In-Ga-O in the amorphous phase (In:Ga at. ratio 3:1), O atom (bonded to 4 In at 2.15 to 2.36 Å), defect-free, quenched sample 7 / r²SCAN with semicore states (remark: such values missed their lab check; a learned potential made the glass) / ¹⁷O C_Q 2.32 MHz
In-Ga-Zn oxide (amorphous, 1:3:6 metal atomic ratio), Ga atom (neighbours O at 1.81, 1.90 and 1.90 Å; nearest metal Ga at 2.93 Å; 2.23 Å from the defect) with the most spin in its sphere at an O vacancy holding one H (charge 0; as H on metal; the missing O was bonded to 1 Ga and 3 Zn; nearest metals Zn at 1.8 Å, Zn at 2.0 Å, Ga at 2.2 Å, Zn at 2.5 Å and Zn at 3.2 Å) / LAK on r²SCAN geometries (remark: a learned potential made the glass; this form is never the stable one in HSE06) / site-projected s spin magnetisation (PAW sphere) 0.117 electrons / p-projected spin density integrated over the atomic PAW sphere 0.095 electrons / d contribution to the atomic spin moment inside the PAW sphere 0.006 electrons
reaction TiCpCl3* → TiCpCl2* + Cl* on Al-terminated Al3Ti(110) precovered with 7.1 CH3 per nm², 1.4 nm² cell / rev-vdW-DF2 (remark: this method missed its lab check on clean surfaces' barriers; the layer has a lower arrangement that the search missed; the saddle has no imaginary mode on a rigid slab; the program warned about an electronic state; the search may have missed a lower arrangement of the layer; the layer is metastable) / ETS relative to the gas-phase reactant 0.51 eV
surface reaction Al(C2H5)3I* → Al(C2H5)2I* + C2H5* on θ-phase CuAl2(101) (Al/Cu termination) / harmonic transition-state theory on optB88-vdW//rev-vdW-DF2 (remark: the same calculation in rev-vdW-DF2 missed its lab check on barriers; a bond is so stretched that an adsorbate may be little more than its pieces; the surface itself rearranges; the barrier may be too low, as DFT didn't follow the whole path) / 300 °C reverse rate constant per site at unit coverages, log10(k/s⁻¹) -0.3
GeO2 (amorphous), one H2 molecule, at one cell's lowest site, centred 2.91 Å from the nearest atom of the undisturbed glass, closest contact H to O 2.69 Å / r²SCAN on r²SCAN+rVV10 geometries (remark: not checked against measurements; a learned potential made the glass) / solution energy E_sol (gas-phase reference, negative = bound) -0.03 eV
hydroxylated cubic bixbyite In2O3(111) (3.4 bridging OH/nm²), C atom (in C2H5O; bonded to 2 H, O and C) of the adsorbed product of the step OH* + EtOH → OEt* + H2O, coverage 0.56 per nm² / PBEsol ΔSCF on r²SCAN+rVV10 geometries (remark: the product may have lower forms) / EB(C 1s) (adsorbate-free surface E_vac = 0, calibrated to one experimental line) 290.45 eV
AlSc (#221), isolated [111] nanowire with a diameter of 0.58 nm, made, 8 atoms per repeat, as Al4Sc4, 300 K, current along the wire / RPBE on rescaled r²SCAN geometries (remark: not checked against measurements; partly reconstructed from the ideal cut; very sensitive to the Fermi level) / ballistic conductance G with a rigid -0.2 eV shift of the Fermi level 2.03 G₀ / ballistic conductance G with a rigid -0.1 eV shift of the Fermi level 1.62 G₀ / ballistic conductance G with a rigid +0.1 eV shift of the Fermi level 2.36 G₀ / ballistic conductance G with a rigid +0.2 eV shift of the Fermi level 2.90 G₀
Ru(CO)4 on CO-precovered Ru(0001) (7.9 CO/nm²), 1.02 nm² cell / optB88-vdW//rev-vdW-DF2 (remark: the same calculation in rev-vdW-DF2 missed its lab check on clean surfaces; a ligand is bound by another atom than usual) / adsorption energy ΔE_ads (exothermic negative) -3.22 eV
diffusion of the Ti self-interstitial along the Σ5 (310)[001] symmetric tilt grain boundary in rock-salt TiN / r2SCAN meta-GGA (remark: not checked against measurements) / E_seg relative to the same defect in bulk TiN (negative = bound) -7.73 eV
GaN, Au_{i} center, charge 0, spin 1/2, about C1 symmetry, nucleus: Ga with 4 N at 1.93 to 1.95 Å, 4.92 Å from the atom with the most spin / r²SCAN on HSE06 geometries (remark: the isotropic part lacks core polarization; in a test radical the isotropic part was over 25% off the all-electron value) / A_iso(⁶⁹Ga) 99.7 MHz / axial hyperfine coupling constant b of ⁶⁹Ga (with A∥ = a + 2b) 4.25 MHz
alpha-SnO (P4/nmm), vanadium (V, which isn't a vacancy) on Sn's site / HSE06 hybrid DFT / d_min(V–O), q = +1 1.93 angstrom / off-center distance of the V dopant, charge state +1 0.46 angstrom
In-Ga-O in the amorphous phase (In:Ga at. ratio 1:5), In atom (with a share of the trapped electrons; neighbours O at 2.17, 2.22, 2.24, 2.31 and 2.31 Å; nearest metal Ga at 2.66 Å; 3.66 Å from the defect) at interstitial H (charge -1; as a hydroxyl; nearest metals Ga at 2.4 Å, Ga at 2.6 Å, Ga at 2.7 Å, Ga at 2.7 Å and Ga at 2.8 Å) / HSE06 ΔSCF on r²SCAN geometries (remark: not checked against measurements; a learned potential made the glass; metals trap two of the electrons, and in HSE06 such forms are almost never as stable as charge +1; without the cell's charged background, about 0.2 eV higher per unit of positive charge) / ΔBE(In 3d) relative to the In mean in the defect-free film -0.36 eV
zircon-type O4SiZr, Hf_{i} center, in the lowest form on its migration path / r2SCAN meta-GGA (remark: not checked against measurements) / lowest eigenvalue of the elastic dipole tensor in charge state +4, with the Fermi level at the VBM (positive for lattice expansion) 16.9 eV / elastic dipole tensor, middle principal component, q = +4, EF at VBM, positive if the defect expands the lattice 28.3 eV / P_max(q = +4, EF = E_VBM), largest eigenvalue of the elastic dipole tensor (positive = expansion) 36.1 eV
dissociation of adsorbed SiHN(C(CH3)(NCH(CH3)2))(CH(CH3)2) into adsorbed iPr-amd and adsorbed SiH on Co/Si-terminated CoSi2(110), iPr-amd: N,N'-diisopropylacetamidinate / r²SCAN+rVV10//rev-vdW-DF2 (remark: the same calculation in rev-vdW-DF2 missed its lab check; the barrier may be too low, as DFT didn't follow the whole path) / reaction barrier measured from the adsorbed reactant 0.54 eV
the reaction CH3CH(CH3)OH* → CH3CH(CH3)O* + H* on Mo(110) precovered with 2.3 (Cp) per nm², 1.75 nm² cell / optB88-vdW//rev-vdW-DF2 (remark: the same calculation in rev-vdW-DF2 missed its lab check on clean surfaces' barriers) / reaction barrier measured from the adsorbed reactant 0.23 eV
the aqueous cleavage of the Si-Si bond of SiF3-SiF3 (a cluster model of silicon) by water, 3 further explicit waters, in pure water, associative path / r²SCAN-D4/SMD//B3LYP-D4 (remark: this method missed its lab check) / relative Gibbs energy of IM3 at 25 °C (bond broken, new group bound to the center, separated reactants = 0) 17.8 kJ mol⁻¹ / free energy of the product complex with respect to the isolated reactants at 25 °C -127.3 kJ mol⁻¹